Calculated properties

Within HSE06, a substitutional silicon impurity at the germanium site (Si(Ge)) (next to 1 Ni, 3 Ru and 5 Ti) in orthorhombic Ti2RuNiGe2 [Pmn2_1] (substitution level 1/8) is found to have a ΔE_sub of -0.77 eV.
Within HSE06, the (100) surface of Ba4PBiO [I4mm] (7.7 Å film) (remark: doubtful) is found to have a vacuum work function of 2.57 eV.
Within r²SCAN, a substitutional gold impurity at the nickel site (Au(Ni)) (next to 6 Al and 6 Ni) in orthorhombic Ni5Al3 [Cmmm] (substitution level 1/20) is found to have a unit-cell edge length a of 6.659 Å, a length of lattice vector b of 7.420 Å, a unit-cell parameter c of 3.755 Å, a doped-site bond distance d_avg, averaged over the 12 nearest neighbours of 2.621 Å and a per-atom volume change ΔV/V_0 of 2.254 %.
Within HISS, an orthorhombic Mg2ZnS2Se(100) slab [Cmc2_1] (film 11.9 angstroms in thickness) is found to have a calculated E_g^dir of 4.307 eV.
Within r²SCAN, monoclinic ScInGa2Al3N7 [Cm] is found to have a V/N of 11.9 A^3/atom.
Within r2SCAN+rVV10, the (110) surface of RuRh2NiAl4 [P4mm] (4.2 Å film) is found to have a vacuum work function of 4.83 eV.
Within r2SCAN+D3(BJ), neutral hydrogen at an interstitial site (H(i)) in monoclinic Hf3ZrS7Te [Pm] (periodic cell with 24 atoms) is found to have a DOS within ~0.4 eV of E_F of 0.226 states/eV per atom.
a monoclinic PdCu4(010) slab [C2/m] (film 7.3 angstroms in thickness) was studied in HSE06, where its calculated band gap equals 0.00 eV.